DFT results

silver orthosilicate (P42/n) was studied in an optimally tuned hybrid (PBE-based), where its optimally tuned short-range exact-exchange fraction equals 34.7 % and its second central moment of the Wannier function used in the tuning procedure equals 0.99 Å².
The (001) surface plane of dizirconium silicide (I4/mcm) was studied in DFT (PBEsol), where its work function equals 4.32 eV.
Within r2SCAN+U ΔSCF, scaled to measurement, cesium sodium lanthanum hydride (Cs2NaLaH6) (Fm-3m) is found to have an estimated energy of the first Ce³⁺ 4f–5d absorption band of 2.22 eV.
Within DFT (r2SCAN), the (331) surface plane of spinel iron(II) orthogermanate is found to have a surface energy of 0.74 J m-2.